First-principles data

With r2SCAN+U, we obtain for ZnNiGeO4 (P4122) (at 300 K) a lattice thermal conductivity along the a axis of 21 W/(m K), a lattice thermal conductivity along [010] of 21 W/(m K) and a κ_L,c of 22 W/(m K).
Calculations on ZnAlBS4 (I-4) (at 600 K) with r2SCAN meta-GGA yield a phonon thermal conductivity of 6.5 W/(m K), an isotopically pure lattice thermal conductivity of 6.5 W/(m K), a κ_L at 100 nm grain size of 3.4 W/(m K), a thermal diffusivity due to phonons of 3.1 mm²/s, a heat capacity at constant volume (C_v) of 2.08 MJ/(m³ K) and an anharmonic linewidth/frequency (heat-capacity-weighted, %) of 2.4.